DFT results

Zr2ScC3 [I4/mmm], (001)-oriented surface, 13.8 Å slab | DFT (PBE) | average DOS within approximately ±0.2 eV of the Fermi level 0.464 states/eV per atom